With r2SCAN meta-GGA, we obtain for an O atom (bonded to 2 Ga and 1 Zn; 3.23 Å from the defect) at an O vacancy holding one H (charge +1; as H on metal; the missing O was bonded to 2 Ga and 1 Zn; nearest metals Ga at 1.7 Å, Zn at 1.8 Å, Ga at 3.0 Å, Zn at 3.5 Å and Zn at 3.5 Å) in amorphous GaZnO_x (Ga/Zn = 1/5) (remark: such values missed their lab check; a learned potential made the glass; includes a lasting rearrangement of the glass) a quadrupole coupling C_Q of ¹⁷O of 6.18 MHz and a field-gradient asymmetry η of 0.59.

Calculations on the reaction MoO2Cl2 → MoO2Cl* + Cl* at a full inhibitor layer of 3-hexyne (bound by hexyne → C6H9* + ½ H2; 3.0 per nm²) on pristine Pt(111) (supercell area 1.67 nm², p$_{gas}$ = 10 Pa) with transition-state theory on rev-vdW-DF2//r2SCAN+rVV10 (remark: not checked against measurements; an unconfirmed saddle; the product can fall back, so it assumes a further step that takes 1 s; with estimated vibrations) yield a log10 of the net rate per site in s⁻¹, ignoring competing reactions (250 °C) of -26.0, a log10 of the net rate per site in s⁻¹, ignoring competing reactions (400 °C) of -23.1 and a log10 of the net rate per site in s⁻¹, ignoring competing reactions (550 °C) of -21.2.

Calculations on a surface Ti atom (bonded to H and 8 Si, and to As of the adsorbate; level with the adsorbate-free surface's top heavy atom) beside reacted AsH3 (split into AsH2 (on Si and Ti) and H (on Si and Ti)) on pristine C54 TiSi$_2$(001) (surface concentration Γ = 0.64 nm⁻²) with r2SCAN on r2SCAN+rVV10 geometries (remark: the thin slab distorts; the surface is metastable, as it has a lower form; other products may be lower) yield a Bader charge of Ti (ground state) of 1.29 e and a Bader charge of Ti (with the core hole, counting its charge) of 0.88 e.

With r2SCAN-D4//rev-vdW-DF2, we obtain for the sublimation 1/2 In2(C2H6NO)2(Me)4(s) → InC4H12NO(g) (C2H6NO has SMILES CN(C)[O-]) (hypothetical P21/c molecular crystal with 2 formula units in the primitive cell, packing taken from the Ga analog) (remark: the same calculation in rev-vdW-DF2 missed its lab check on differences between like compounds; the real compound may be bridged, and far less volatile) a static sublimation energy (no vibrations) of 129.4 kJ/mol and a sublimation enthalpy at 298 K of 122.9 kJ/mol.

Calculations on Mo vacancy in Al5Mo in R-3c with RPBE (remark: the same calculation in r2SCAN missed its lab check on diffusion in compounds) yield an effective formation energy (stoichiometric crystal at 300 °C) of 1.00 eV.

Calculations on an O atom (bonded to 1 In and 2 Ga; to 1 In and 3 Ga without the defect; 3.28 Å from the defect) at interstitial H (charge -1; as a hydroxyl; nearest metals In at 2.5 Å, In at 2.7 Å, Ga at 2.9 Å, In at 3.0 Å and Ga at 3.0 Å) in amorphous InGaZnO4 of low density (5.53 g/cm³) with LAK on r2SCAN geometries (remark: such values missed their lab check; a learned potential made the glass; it may ionize in a larger cell; metals trap two of the electrons, and in HSE06 such forms are almost never as stable as charge +1) yield a quadrupole coupling C_Q of ¹⁷O of 3.92 MHz.

Calculations on wurtzite Al$_{0.75}$Sc$_{0.25}$N with 2.08% Zn and 2.08% Hf on the cation sublattice (cell and ions relaxed to zero stress, single Al$_{34}$Sc$_{12}$HfZnN$_{48}$ SQS cell) with HSE06 hybrid DFT (remark: the same calculation in r2SCAN+rVV10 missed its lab check) yield an optical permittivity perpendicular to c of 4.68 and an optical permittivity along c of 4.88.

With r2SCAN+rVV10, we obtain for a Pca2_1 ZrO$_2$ (001) slab in vacuum (6 cation layers) (polar axis c, each side gains 4 H$_2$O for every 27 Å² cell, face names follow the film's polarization when cut) (remark: not checked against measurements; the film left that phase as it relaxed, and what it became depends on the search) a mean bond length of O bound to 3 cations (at the polarization's positive face) of 2.10 Å, a mean Bader charge of O bound to 3 cations (at the polarization's positive face) of -1.30 e, a mean bond length of OH bound to 2 cations (at the polarization's positive face) of 2.20 Å, a mean Bader charge of OH bound to 2 cations (at the polarization's positive face) of -0.70 e and a mean Bader charge of H2O bound to no cations (at the polarization's positive face) of 0.00 e.

With transition-state theory on rev-vdW-DF2//r2SCAN+rVV10, we obtain for bis(ethylcyclopentadienyl)ruthenium adsorbed on a full inhibitor layer of butylamine (bound by BuNH2 → C4H10N* + ½ H2; 2.5 per nm²), less one molecule per cell, on bare Ru(0001) (1.57 nm² cell) (remark: not checked against measurements; with estimated vibrations) a Arrhenius activation energy of molecular desorption (250 °C) of 1.41 eV, a log10 of the rate constant of molecular desorption in s⁻¹ (150 °C) of 1.6, a log10 of the rate constant of molecular desorption in s⁻¹ (250 °C) of 4.9 and a log10 of the rate constant of molecular desorption in s⁻¹ (350 °C) of 7.1.

With rev-vdW-DF2, we obtain for the surface step CHCHO* + O* → CHCO* + OH* on the (110) face of tungsten a C-H distance in the transition state (breaking bond) of 1.50 Å, a H-O distance in the transition state (forming bond) of 1.24 Å, a magnitude of the transition state's imaginary frequency (rigid slab) of 1410 cm-1, a net Bader charge on the adsorbate in the transition state of -2.45 e and a zero-point correction to the forward barrier of -0.15 eV.

With r2SCAN + Landauer transport, we obtain for Zn substituting for Al at the Σ5 (310)[001] symmetric tilt grain boundary in CsCl-type NiAl (3.86 solute atoms per nm²) (remark: this method missed its lab check on pure metals' clean boundaries; may not be converged) a specific resistance added to the clean boundary's of -0.035 fΩ m², a specific resistance of 0.540 fΩ m², a mean electron reflection probability of 35.1 % and a Landauer conductance per area of 0.6499 ×10¹⁵ S/m².

Calculations on V_O near the a-Al$_2$O$_3$/a-SiO$_2$ interface (layer: amorphous Al$_2$O$_3$, distance from interface 2: 1.2 Å, bonded atoms: 2 Al) with r2SCAN meta-GGA (remark: one site in one model; a metastable level in HSE06; the same calculation in HSE06 missed its lab check) yield a transition level above valence band of amorphous Al2O3 (+1/0) of 1.55 eV.

Calculations on an O vacancy in amorphous In-Ga-Zn oxide (In:Ga:Zn = 5:1:3) (168-atom sample no. 5, Fermi level at the conduction band minimum, against ½O2) with HISS (remark: a learned potential made the glass; not checked against measurements) yield a lowest formation energy plus long-range migration barrier (charge +2) of 3.73 eV.

With ωB97X-D3(BJ), we obtain for gaseous YCp2⁺ (singlet, cation of: bis(cyclopentadienyl)yttrium) a zero-point energy of 4.614 eV.

Calculations on interstitial Zr in Zr2Si in I4/mcm with r2SCAN + dilute-defect thermodynamics (remark: not checked against measurements) yield an effective formation energy at low temperature (stoichiometric crystal) of 6.36 eV.

Calculations on the gas-phase abstraction Pt(MeCp)(CH3)3 + NH2 → Pt(MeCp)(CH2)(CH3)2 + NH3 with PBE0-D3(BJ)//ωB97X-D3(BJ) (remark: the same calculation in ωB97M-V missed its lab check on transition metals' reaction enthalpies) yield a reaction enthalpy at 298 K of -32.7 kJ/mol.

Calculations on polar orthorhombic (Pca21) HfO2 with W on 6.25% of the cation sites and compensating vacancies on 3.12% of the cation sites (stress-free, one quasi-random Hf29W2O64 cell) with DFT-LDA yield a mean static permittivity (at fixed strain) of 21.9, a static permittivity along the long axis a (at fixed strain) of 20.2, a static permittivity along b (at fixed strain) of 23.4 and a static permittivity along the polar axis c (at fixed strain) of 22.0.

Calculations on the displacement of one H$_2$O from aqueous [Fe(H$_2$O)$_6$]³⁺ by SO$_3$²⁻ to form [Fe(SO$_3$)(H$_2$O)$_5$]⁺ (ligand, in any protonation state: sulfite) with LC-ωPBE-D3(BJ)/SMD//B3LYP-D4 with no outer waters (remark: the same calculation in ωB97M-V/SMD missed its lab check; the method's mean absolute error on like measurements is 8.8 log units) yield a log10 of the binding constant at 25 °C of 29.5.

Calculations on the reaction cyclo[CH(CH2CH3)CH2CH2CH2CH2]* → cyclo[C(CH2CH3)CH2CH2CH2CH2]* + H* on Ni(111) with optB88-vdW//rev-vdW-DF2 (remark: the same calculation in rev-vdW-DF2 missed its lab check) yield an activation barrier from the adsorbed reactant of 1.11 eV and an energy of the transition state relative to the gas-phase reactant of 0.23 eV.

With CCSD(T)//PBE0-D3(BJ), we obtain for the gas-phase reaction BFCl2 → BFCl + Cl (remark: not checked against measurements) a bond dissociation enthalpy at 298 K of 497.5 kJ/mol.

Calculations on the gas-phase dissociation Ga(tBu)2⁺ → Ga(tBu)⁺ + tBu with ωB97M-V//ωB97X-D3(BJ) (remark: not checked against measurements) yield a dissociation energy at 0 K of 2.19 eV.

Calculations on the reaction O-H* + MoCl5 → O-MoCl4* + HCl (first ligand exchange) on hydroxylated monoclinic-phase HfO$_2$ ($\bar{1}$11), OH site density 2.3 per nm² terminal plus 2.3 per nm² bridging (in-plane supercell area 1.31 nm²) with RPBE//r2SCAN+rVV10 (remark: not checked against measurements; other bonds change too) yield a reaction energy (from the separated reactants to the separated products) of -0.14 eV.

Calculations on the reaction SiH3Me → SiH2Me* + H* (opening one of the surface's Si-Ge bonds; SiH3Me = methylsilane) on Si0.5Ge0.5(100)-(2×1), with one H on each dimer atom (1.22 nm² cell, gas at 10 Pa) with transition-state theory on HSE06-D3(BJ)//r2SCAN+rVV10 (remark: r2SCAN+rVV10 missed its lab check on sticking probabilities; one random arrangement of the alloy; with estimated vibrations) yield a log10 of the net rate per site in s⁻¹, ignoring competing reactions (150 °C) of -18.1, a log10 of the net rate per site in s⁻¹, ignoring competing reactions (250 °C) of -14.2, a log10 of the net rate per site in s⁻¹, ignoring competing reactions (350 °C) of -11.6 and a log10 of the net rate per site in s⁻¹, ignoring competing reactions (450 °C) of -9.6.

With DD-PBE0 on HSE06 geometries, we obtain for a vacancy of Si in beta-Si3N4 in P63/m (charge -1, spin 1/2, about C1 symmetry, nucleus: Si with 4 N at 1.69 to 1.74 Å, 1.69 Å from the atom with the most spin) (remark: the isotropic part lacks core polarization) an isotropic ²⁹Si hyperfine coupling a of 24.4 MHz and an axial ²⁹Si hyperfine coupling b (A∥ = a + 2b) of -2.59 MHz.

With RPBE//rev-vdW-DF2, we obtain for Al(CH$_3$)$_2$(ads) + TiF$_4$(ads) → Al(CH$_3$)$_2$F(ads) + TiF$_3$(ads) on Al-terminated γ-TiAl(110) (remark: this method puts whole depositions too far uphill; may include the slab's own magnetism) a reaction energy (each species adsorbed separately) of 0.22 eV.

With PBE0-D3(BJ) on r2SCAN+rVV10 geometries, we obtain for the reaction Si-O + H2O → Si-OH + H-O of one molecule with one Si-O bond in non-crystalline Si$_2$N$_2$O (one site selected for low final-state energy, d(Si–O) = 1.67 Å, ∠Si–O–Si = 89°, attacked Si with 2 O and 2 N neighbors, leaving O with 2 Si) (remark: the same calculation in r2SCAN+rVV10 missed its lab check on reaction energies; a learned potential made the glass; other bonds change too) a reaction energy (from the free gas and the empty glass, negative if favourable) of -0.92 eV.

Calculations on a ferroelectric Pca2_1 Hf$_{0.5}$Zr$_{0.5}$O$_2$(001) film sandwiched between W(110) electrodes under short-circuit conditions (8 cation planes thick, ordered alloy, bcc W strained to fit the film, abrupt single-domain model, polarization counted from cubic fluorite, with Nb in place of all the outermost cations and 1/2 O added for each outermost cation at its top interface, polarized away from the top interface) with r2SCAN+rVV10 (remark: the same calculation in HSE06 missed its lab check) yield an electron barrier (interface that the polarization points away from) of 1.72 eV, an electron barrier (interface that the polarization points toward) of 1.93 eV, a hole barrier (interface that the polarization points away from) of 2.91 eV and a hole barrier (interface that the polarization points toward) of 2.70 eV.

With r2SCAN meta-GGA, we obtain for a vacancy on the C sublattice paired with an interstitial H atom in 4H-SiC (4H polytype, charge +3, on the C site with 4 Si at 1.89 Å, atom: Si with 3 C at 1.82 Å, 2.2 Å from the defect) (remark: the vacancy's electrons may be shared out unevenly) a Bader charge of Si (ground state) of 2.53 e and a change in the Bader charge of Si (from the perfect crystal) of -0.20 e.

Calculations on sulfur at a Σ = 17 (410)[001] symmetrical tilt boundary in an fcc copper bicrystal (solute coverage of one atom per 0.79 nm²) with RPBE (remark: only its sign in r2SCAN was checked against measurements) yield a Rice-Wang change in the work of separation per solute atom (negative if embrittling) (solute left where the cleavage finds it) of -1.55 eV.

With r2SCAN+rVV10, we obtain for the reaction Ga(CH3COO)* + 2 F* → Ga vacancy + GaF2(CH3COO)(g) at a top Ga atom (originally bonded to 3 F and 2 O) on fluorinated β-Ga2O3(010), with 11.6 F per nm² (1.37 nm² cell) (remark: not checked against measurements; the surface is metastable, as it has a lower form) a desorption energy of the etch product of 5.56 eV.

Calculations on the Ni–Xe pair (neutral atoms, isolated) (lowest electronic state found, relative to the separated-atom limit) with scalar-relativistic MP2 (remark: not checked against measurements) yield an interaction energy (1.4 Å apart) of 23.03 eV, an interaction energy (2.2 Å apart) of 0.453 eV, an interaction energy (2.4 Å apart) of 0.088 eV and an interaction energy (2.6 Å apart) of -0.040 eV.

Calculations on the reaction Sc(acac)* + H* → Sc* + Hacac* on Al/Sc-terminated Al3Sc(111) (Hacac: acetylacetone (enol), acac: acetylacetonate) with harmonic transition-state theory on optB88-vdW//rev-vdW-DF2 (remark: the same calculation in rev-vdW-DF2 missed its lab check on barriers; the saddle is only one stage's, and another may be higher; the barrier may be too low, as DFT didn't follow the whole path; DFT didn't follow the whole path) yield a log10 of the forward rate constant in s⁻¹ (200 °C, per site at unit coverages) of -26.5, a log10 of the forward rate constant in s⁻¹ (300 °C, per site at unit coverages) of -19.5, a log10 of the forward rate constant in s⁻¹ (400 °C, per site at unit coverages) of -14.6 and a log10 of the backward rate constant in s⁻¹ (300 °C, per site at unit coverages) of 4.2.